Formula & Space group & System & Functional & Remark & Result \\
\hline
V3Mo4 & I4/mmm & - & BEEF-vdW & - & density of states N(E) averaged over approximately E$_{F}$ ± 0.2 eV 0.608 states/eV per atom \\
Hf$_{5}$RuRh$_{4}$(110) slab & P4/mmm & 9.3 Å slab & DFT (r2SCAN) & - & density of states N(E) averaged over approximately E$_{F}$ ± 0.2 eV 0.522 states/eV per atom \\
PtNi$_{3}$(11$\bar{2}$0) slab & R$\bar{3}$m & 7.8 Å slab & BEEF-vdW & - & density of states N(E) averaged over approximately E$_{F}$ ± 0.2 eV 1.597 states/eV per atom; degree of spin polarisation around E$_{F}$ -75.55 %; max. atomic spin moment m$_{s}$ 0.817 μ_B \\
SrSnS$_{2}$F(100) slab & P4/nmm & 5.8 Å slab & DFT (PBEsol) & - & density of states N(E) averaged over approximately E$_{F}$ ± 0.2 eV 0.360 states/eV per atom \\
RhCu$_{4}$Al$_{5}$ & P4/m & - & hybrid DFT (HSE06) & - & density of states N(E) averaged over approximately E$_{F}$ ± 0.2 eV 0.198 states/eV per atom \\
YAgAl & P$\bar{6}$2m & - & WC & - & density of states N(E) averaged over approximately E$_{F}$ ± 0.2 eV 0.631 states/eV per atom \\
Y$_{3}$ScIn$_{4}$ & - & (110) film, roughly 10 angstroms thick & DFT (PBEsol) & - & density of states N(E) averaged over approximately E$_{F}$ ± 0.2 eV 0.842 states/eV per atom \\
In4GaTe3Se2 & R-3m & (11-20) surface, 8.4 Å film & hybrid DFT (HSE06) & - & density of states N(E) averaged over approximately E$_{F}$ ± 0.2 eV 0.214 states/eV per atom \\
RhPd$_{5}$(100) slab & Cmmm & 7.7 Å slab & r²SCAN+D3(BJ)-ATM & doubtful & density of states N(E) averaged over approximately E$_{F}$ ± 0.2 eV 1.976 states/eV per atom \\
BaCa$_{2}$Au$_{2}$(100) slab & I4/mmm & 4.8 Å slab & DFT (r2SCAN) & doubtful & density of states N(E) averaged over approximately E$_{F}$ ± 0.2 eV 0.862 states/eV per atom \\
LaPtGe$_{3}$(100) slab & I4mm & 9.0 Å slab & hybrid DFT (HSE06) & doubtful & density of states N(E) averaged over approximately E$_{F}$ ± 0.2 eV 0.207 states/eV per atom \\
Cu7Zn2 & P-62m & (10-10) surface, 18.0 Å film & DFT (r2SCAN) & doubtful & density of states N(E) averaged over approximately E$_{F}$ ± 0.2 eV 0.356 states/eV per atom \\